Simulation summary

formula & space group & case & functional & remark & result \\
\hline
a-GaZnO (Ga:Zn = 1:1) & - & O atom (bonded to 1 Ga and 2 Zn; to 1 Ga and 3 Zn without the defect; 3.24 Å from the defect) at an O vacancy holding one H (charge -1; as H on metal; the missing O was bonded to 1 Ga and 2 Zn; nearest metals Zn at 1.5 Å, Zn at 2.1 Å, Ga at 2.7 Å, Ga at 2.9 Å and Ga at 3.4 Å) & LAK on r²SCAN geometries & such values missed their lab check; a learned potential made the glass; metals trap two of the electrons & ¹⁷O quadrupole coupling C_Q (eQV_zz/h) 3.22 MHz \\
reaction dmap* → CH3CHCH2N(CH3)CH3* + O* on Al-terminated Ni2Al3(10-11) & - & dmap: 1-dimethylamino-2-propoxide & r²SCAN+rVV10//rev-vdW-DF2 & not checked against measurements & reaction energy with each species adsorbed separately -1.72 eV \\
Mg at the Σ5 symmetric tilt grain boundary with [001] tilt axis and (210) GB plane in bcc W & - & one segregated atom for every 0.90 nm² of boundary & DFT (PBEsol) & only its sign in r2SCAN was checked against measurements & change in ideal work of separation per segregant atom, Rice-Wang thermodynamic model, segregant at its most favourable site on either fracture surface (negative if embrittling) -2.21 eV \\
ligand-exchange pathway from Ta(CH3)3Cl2 + AlCl3 to Ta(CH3)2Cl3 + Al(CH3)Cl2 in the gas phase & - & - & CCSD(T)//ωB97X-D3(BJ) & not checked against measurements & enthalpy change from reactants to products at 298 K -13.8 kJ/mol \\
baddeleyite (ZrO$_{2}$) & - & As on the O site, at the O site with 3 Zr neighbors (average distance 2.09 Å), spin moment 0 μB in the +3 charge state and 1 μB in the +2 charge state, with the +3 charge state in a metastable structure & DFT (r2SCAN) & it has rearranged away from the named sites; one charge is never the lowest (negative U); the host also self-traps holes; such energies were too low in their lab check & vertical transition energy for radiative hole capture, initial charge state +2 0.65 eV; vertical optical ionization energy, hole to the valence band, initial charge state +3 3.40 eV \\
cassiterite (SnO$_{2}$) & - & Y on the Sn site, charge +1, spin 1, about C2v symmetry, nucleus: Sn with 6 O at 2.04 to 2.08 Å, 4.76 Å from the atom with the most spin, mean of 4 alike & r²SCAN on HSE06 geometries & the isotropic part lacks core polarization & ¹¹⁹Sn isotropic hyperfine parameter 16.6 MHz; axial component b of the tin-119 hyperfine tensor (A∥ = A$_{iso}$ + 2b) -0.32 MHz \\
hydroxyl-terminated bixbyite Y$_{2}$O$_{3}$(111) with 3.1 bridging OH groups per square nanometer & - & band of the antisymmetric Si-C stretch of CH3 bonded to Si (mixed with the rock of CH3 bonded to Si; 2 modes per cell) at the reacting site after the step O-H* + SiMe3(NMe2) → O-SiMe3* + HNMe2, lateral cell size 1.9 nm² & rev-vdW-DF2 & the product may have lower forms & mean length of the bonds involved in the stretch 1.887 Å \\
bare Rh(111) & - & I atom (bonded to H, and to 3 Rh of the surface) of intact adsorbed HI, coverage 1.01 per nm² & r²SCAN+rVV10 & at best metastable, as a reacted form is lower & d_I-H 1.69 Å; smallest r(I–Rh) to a substrate atom 2.63 Å; longest I–Rh bond length to the surface 3.13 Å; height above the topmost non-hydrogen atom of the adsorbate-free surface 2.3 Å \\
β-Ga$_{2}$O$_{3}$ & C2/m & Li on the Ga site complexed with Ti on the Ga site, charge -1, on the Ga site with 6 O at 1.94 to 2.07 Å, atom: Li with 6 O at 1.96 to 2.33 Å, part of the defect & PBEsol ΔSCF on r²SCAN geometries & such values missed their lab check, which had only other elements & Li 1s core-level shift with respect to Li_Ga in the -2 charge state 0.62 eV \\
interstitial H in amorphous Ga-Zn oxide (Ga:Zn = 1:2) & - & 156-atom sample no. 3, Fermi level at the conduction band minimum, against ½H2 & HISS & a learned potential made the glass; not checked against measurements & formation energy of a hydroxyl with two nearby trapped electrons at the most stable site in charge state -1 -0.02 eV \\
a-InGaZnO$_{4}$ (6.9 OH/nm²) & - & band of the Ga-O stretch of OH bonded to Ga and Mo (one mode per cell) at the reacting site after the step O-H* + MoO2Cl2 → O-MoO2Cl* + HCl, lateral cell size 1.2 nm² & r²SCAN+rVV10 & one small patch, and a learned potential made the glass; the product may have lower forms & mean length of the bonds involved in the stretch 1.859 Å; Cartesian IFC between the bonded atoms in the bond direction 12.7 eV/Å² \\
rutile (TiO$_{2}$) & - & Rh on the Ti site, charge +1, spin 1, about Cs symmetry, nucleus: Ti with 6 O at 1.92 to 2.04 Å, 2.99 Å from the atom with the most spin, mean of 2 alike & hybrid DFT (HSE06) & hardly checked against measurements for such a metal & principal value of A(⁴⁷Ti) with the smallest magnitude 0.22 MHz; principal titanium-47 hyperfine parameter of intermediate magnitude 0.66 MHz; principal titanium-47 hyperfine parameter of greatest magnitude 0.68 MHz; core contribution to A$_{iso}$(⁴⁷Ti) -0.22 MHz \\
gaseous V(NMe2)2 & - & name: bis(dimethylamido)vanadium & binary-encounter-Bethe (BEB) theory on G0W0 levels//ωB97X-D3(BJ) & not checked against measurements & total electron-impact ionization cross section at the peak 22.8 Å²; electron energy at the ionization cross section maximum 74 eV \\
amorphous In-Ga oxide (In:Ga = 1:5) & - & Ga atom (bonded to 4 O; 3.57 Å from the defect) at interstitial H (charge -1; as a hydroxyl; nearest metals Ga at 2.4 Å, Ga at 2.5 Å, In at 2.6 Å, Ga at 3.0 Å and Ga at 3.1 Å) & DFT (r2SCAN) & not checked against measurements; a learned potential made the glass; metals trap two of the electrons, and in HSE06 such forms are almost never as stable as charge +1; without the cell's charged background, about 0.2 eV higher per unit of positive charge; with the core hole its sign may differ & initial-state Ga 1s core-level binding energy shift relative to the Ga average in the defect-free film 0.18 eV; Ga 1s BE shift (initial state only, same atom, defective minus pristine) -0.21 eV \\
Ge-substituted BAs (F-43m, As-site dopant fraction 3.12%, dopant concentration 1.1×10²¹ cm⁻³) & - & periodically doped with neutral impurities, r2SCAN cell parameters from before doping, excluding SOC & LAK on r²SCAN geometries & not checked against measurements & no. of itinerant holes per dopant atom 1 \\
wurtzite AlN & P6$_{3}$mc & Ga on the Al site complexed with a N interstitial, charge state +2, total spin 1/2, approximate point group C1 & PBEsol on HSE06 geometries & - & total aluminum spin population 0.09 electrons; total gallium spin population 0.00 electrons; total nitrogen spin population 0.91 electrons \\
zinc-blende GaAs & - & As antisite on the Ga site complexed with a vacancy on the Ga sublattice, charge 0, spin 1/2, about C1 symmetry, nucleus: As with 4 Ga at 2.45 to 2.47 Å, 4.05 Å from the atom with the most spin & DD-PBE0 on HSE06 geometries & probably depends on the cell's size; rough, as it's sensitive to the k-mesh & arsenic-75 quadrupolar coupling constant C$_{Q}$ 8.01 MHz \\
a-InZnO (In:Zn = 5:1) & - & O atom (bonded to 3 In and 1 Zn; 3.65 Å from the defect) at interstitial H (charge -1; as a hydroxyl; nearest metals In at 2.4 Å, In at 2.7 Å, In at 2.8 Å, In at 2.8 Å and Zn at 3.2 Å) & DFT (r2SCAN) & such values missed their lab check; a learned potential made the glass; it may ionize in a larger cell; metals trap two of the electrons, and in HSE06 such forms are almost never as stable as charge +1; includes a lasting rearrangement of the glass & ¹⁷O quadrupole coupling C_Q (eQV_zz/h) 1.55 MHz; asymmetry η$_{Q}$ of the quadrupole coupling tensor 0.67 \\
HfN & Fm-3m & isolated 2.99 nm thick (111) slab, 23 atomic planes, both outermost planes Hf, [1-21] transport at 300 K & PBEsol + non-self-consistent spin-orbit coupling on rescaled r²SCAN geometries & not checked against measurements; a slightly lower magnetic state may exist & ballistic conductance per unit width at E − E$_{F}$ = -0.2 eV 24.3 G₀/nm; ballistic conductance per unit width at E − E$_{F}$ = -0.1 eV 25.1 G₀/nm; ballistic conductance per unit width at E − E$_{F}$ = +0.1 eV 25.6 G₀/nm; ballistic conductance per unit width at E − E$_{F}$ = +0.2 eV 26.9 G₀/nm \\
La-doped HfO2/SiO2 on Si(001) & - & O atom (bonded to 1 Si at 1.59 Å and 1 La at 2.25 Å with an angle of 143°; 3.7 Å from the defect's centre; 0.6 Å into the amorphous SiO2 from the SiO2/HfO2 interface nearest the channel's upper face) at an O vacancy with added H (charge +1; at the SiO2/HfO2 interface nearest the channel's upper face) in a stack & hybrid DFT (HSE06) & one small model of the interface; includes a wider rearrangement of the stack; atoms move off their sites & IAO atomic charge of oxygen in the electronic ground state -0.87 e \\
Co & P6$_{3}$/mmc & relaxed [0001] tensile loading at a fixed hydrostatic pressure of −2 GPa, stress and strain measured from equilibrium at that pressure & DFT (PBEsol) & past the first instability in PBEsol & lateral strain ε$_{lat}$ parallel to [2-1-10] at 12.5% axial extension -1.9 %; lateral strain ε$_{lat}$ parallel to [2-1-10] at 15% axial extension -2.1 %; lateral strain ε$_{lat}$ parallel to [2-1-10] at 17.5% axial extension -2.4 %; lateral strain ε$_{lat}$ parallel to [2-1-10] at 20% axial extension -2.6 %; lateral strain ε$_{lat}$ parallel to [2-1-10] at 22.5% axial extension -2.8 %; lateral strain ε$_{lat}$ parallel to [2-1-10] at 25% axial extension -3.0 % \\
formation of CrO(SiH$_{2}$ClO)Cl$_{3}$ from CrO$_{2}$Cl$_{2}$ and SiH$_{2}$Cl$_{2}$ via gas-phase addition & - & - & PBE0-D3(BJ)//ωB97X-D3(BJ) & not checked against measurements & enthalpy change from reactants to products at 298 K 67.4 kJ/mol \\
NbN & P-6m2 & Li on the Nb site & optB86b-vdW on r²SCAN geometries & not checked against measurements & Li impurity formation energy, referenced to bulk Li and bulk Nb 2.27 eV \\
OH-terminated amorphous HfO$_{2}$ (6.7 OH nm⁻²) & - & surface Hf atom (bonded to 6 O and H; 3.8 Å below the adsorbate-free surface's top heavy atom; one of 2 alike) beside intact adsorbed BH3, 0.84 nm⁻² coverage & r²SCAN+rVV10 & one small patch, and a learned potential made the glass & shortest Hf-O bond distance 1.99 Å; length of the longest hafnium–oxygen bond 2.19 Å; d_Hf-H 2.23 Å \\
sapphire (Al$_{2}$O$_{3}$) & - & Mg on the Al site complexed with Zn on the Al site, charge -1, spin 1/2, about C1 symmetry, nucleus: O with 3 Al at 1.83 to 1.96 Å and 1 Zn at 2.12 Å, 2.52 Å from the atom with the most spin & hybrid DFT (HSE06) & HSE06, which gave the structure, may spread the hole too far & ¹⁷O hyperfine coupling (A$_{xx}$ + A$_{yy}$ + A$_{zz}$)/3 -9.41 MHz; anisotropic part b of the ¹⁷O hyperfine interaction (A∥ = a$_{iso}$ + 2b) -13.0 MHz; electric quadrupole interaction constant eQV_zz/h of O-17 1.76 MHz; asymmetry of the EFG tensor 0.50; net unpaired spin inside the atomic Voronoi polyhedron 0.074 electrons; spin-up minus spin-down s occupation in the atom's PAW sphere 0.002 electrons \\
wurtzite CdS & P63mc & vanadium (V, which isn't a vacancy) on Cd's site & DD-RSH-CAM & this method missed its lab check on levels & zero-phonon energy for hole capture at a centre of charge 0 1.93 eV; lattice relaxation energy for hole capture by the 0 charge state 0.64 eV; average vibrational quantum for hole capture by a center of charge 0 35 meV; lower bound on the Huang–Rhys factor S for hole capture in charge state 0 18.1; classical activation barrier to radiationless hole capture at a centre of charge 0 0.66 eV; E$_{em}$ (radiative h⁺ capture, initial charge 0) 1.30 eV \\
the reaction HCOOH* → HCO* + OH* on Ir(111) precovered with 3.9 CO per nm² & - & 1.03 nm² cell & optB88-vdW//rev-vdW-DF2 & not checked against measurements & reaction energy with each species adsorbed separately 0.33 eV \\
TaN & P-6m2 & (10-10) cleavage through a layer of substitutional Re on Ta sites, WC-type, Re at 2.95 atoms/nm² (1 per 4 primitive cells of the plane), neutral cell, cleavage between planes 1.70 Å apart, N outermost on one fracture face and Ta on the other & RPBE on rescaled r²SCAN geometries & not checked against measurements; may be of another magnetic state; the clean faces are a reconstruction, which may need heat to form & change in relaxed work of separation per Re atom (bulk-to-surface segregation energy, negative if embrittling) -0.90 eV; relative change in relaxed work of separation with respect to the pure crystal -14.4 %; energy per unit cross-sectional area to cleave into two relaxed surfaces 2.50 J/m^2 \\
amorphous In-Ga-Zn oxide (In:Ga:Zn = 2:1:2) & - & O atom (bonded to 2 In, 1 Ga and 1 Zn at 1.91 to 2.28 Å), defect-free, quenched sample 7 & LAK on r²SCAN geometries & such values missed their lab check; a learned potential made the glass & ¹⁷O quadrupole coupling C_Q (eQV_zz/h) 1.75 MHz \\
Gd,Si-codoped t-HfO$_{2}$ (P42/nmc) with 12.5% Gd and 6.25% Si on the cation sublattice and 3.12% of O sites vacant for charge compensation & - & zero external stress, random alloy modelled by one Hf$_{26}$Gd$_{4}$Si$_{2}$O$_{62}$ SQS & DFT (r2SCAN) & the same calculation in r2SCAN+rVV10 missed its lab check; the polar phase is strongly distorted; the tetragonal cell is distorted, and is tetragonal only on average & ΔE relative to the polar Pca2_1 phase -57.1 meV per formula unit \\
short-circuited TiN(111)/Hf$_{0.5}$Zr$_{0.5}$O$_{2}$(001)/TiN(111) capacitor with a polar Pca2_1 film and Ti-terminated electrodes & - & 8 cation planes thick, ordered alloy, rock-salt TiN strained to fit the film, abrupt single-domain model, polarization counted from cubic fluorite, with 1/2 O added for each outermost cation at its top interface & r²SCAN+rVV10 & not checked against measurements; electrons in the film probably pin an interface's barrier; such voltages were far off in lab checks, mostly with the wrong sign & built-in potential at zero displacement field (top minus bottom electron barrier) -0.01 V \\
bare Al(100) & - & one impact of a neutral 25 eV Ar atom, incident along the normal, aimed at a point 0.1 Å from the highest Al atom, on a line that passes 0.10 Å from Al at the top and 1.90 Å from Al 2.1 Å below the top, slab at 0 K, at the moment of the greatest force on the projectile & DFT (r2SCAN) & not checked against measurements; one trajectory, not a mean & potential energy relative to the slab at rest and the projectile at infinity 11.01 eV \\